Computed values

We ran r²SCAN+rVV10 on SrZrO3 (perovskite, 8 f.u. cell, 6 Sn in place of Zr) (single quasi-random supercell, zero stress) (remark: not checked against measurements) and found that its E − 0.25 E(perovskite SrZrO3) − 0.75 E(perovskite SrSnO3) is -28.3 meV per formula unit.